Calculated properties

CuIn5Te8 (space group P-42m) by r2SCAN+rVV10 and r2SCAN => elastic constant (C11) 43.4 GPa, elastic constant (C12) 25.0 GPa, elastic constant (C13) 24.2 GPa, elastic constant (C33) 45.0 GPa, elastic constant (C44) 22.1 GPa, elastic constant (C66) 23.8 GPa